With SevenNet-0 (machine-learned potential), we obtain for Hf3TiP4 (P3m1) a formation energy of -1.28 eV per atom.
Calculations on ScAsS (P4/nmm) with PET-OMat-S (machine-learned potential) yield a shear modulus (Hill average) of 52.32 GPa, a Young's modulus (Hill average) of 131.3 GPa, an elastic constant C11 of 170.8 GPa, an elastic constant C12 of 77.14 GPa, an elastic constant C13 of 37.10 GPa and an elastic constant C33 of 165.2 GPa.
Calculations on Al2Ni (Immm) with vdW-DF-cx (remark: doubtful: it includes the strain energy of another functional's geometry) yield a formation energy of -0.38 eV per atom.
Calculations on Vac_In^{×} in Hf5In3 (P63/mcm) (32 atoms/cell) with PBEsol yield a density of states within about 0.4 eV of the Fermi level of 0.940 states/eV per atom.
With optB88-vdW, we obtain for CN4Ti8 (P-4m2) a density of states within about 0.4 eV of the Fermi level of 0.563 states/eV per atom.
With PBEsol, we obtain for Ag2Cu2NiPd7 (P1) a mean distance from Ni to its 12 nearest neighbours of 2.680 Å.
Calculations on Ga_Ge (site 7 of 7) in C2Ge7Si5 (R3m) (1/21 substitution) with r2SCAN yield a density of states within about 0.4 eV of the Fermi level of 0.089 states/eV per atom.
With SCAN+rVV10, we obtain for RhRu3Y4 (P4/mmm) a density of states within about 0.4 eV of the Fermi level of 0.616 states/eV per atom.
Calculations on MgZr5Zn4 (P4/mmm) with PBEsol yield an elastic constant C33 of 118.6 GPa, an elastic constant C44 of 72.35 GPa, a Poisson's ratio (Hill average) of 0.321, a longitudinal speed of sound in a polycrystal of 4.911 km/s, a transverse speed of sound in a polycrystal of 2.520 km/s and an elastic Debye temperature of 317.7 K.
Calculations on a neutral O vacancy (next to 2 Ir and 4 Li) in Li3IrO4 (P-1) (32-atom cell) with HSE06 yield a calculated gap between filled and empty levels of 1.294 eV, a net spin moment of the cell of 0.000 μB and a largest spin moment on one atom of 1.378 μB.
Calculations on Na2LaYSe4 (P2/m) with ωB97X yield a calculated widest gap near the Fermi level of 7.374 eV and a calculated gap between filled and empty levels of 7.374 eV.
With HSE12s, we obtain for Cd_Au in Au3Hf3Ir2 (P-62m) (1/9 substitution) (remark: doubtful) a density of states within about 0.4 eV of the Fermi level of 0.380 states/eV per atom.
With PBEsol, we obtain for AlIn2Sb3 (Pmmn) a lattice constant a of 5.009 Å, a lattice constant b of 5.856 Å, a lattice constant c of 10.52 Å, a density of 6.693 g/cm³, a mean distance to the nearest neighbour of 2.934 Å and a shortest distance between two atoms of 2.913 Å.
With rVV10, we obtain for a two-dimensional crystal of MoSeTe3Ti (C2/m) (number of layers: 1) a density of states within about 0.2 eV of the Fermi level of 0.683 states/eV per atom.
Calculations on the (110) surface of Ta4WMn5 (P4/mmm) (8.5 Å film) with HSE06 yield a density of states within about 0.2 eV of the Fermi level of 0.407 states/eV per atom.
With AM05, we obtain for the (100) surface of BiNb5 (Cmmm) (d_slab = 6.9 Å) (remark: doubtful: it includes the strain energy of another functional's geometry) a surface energy of 2.00 J/m².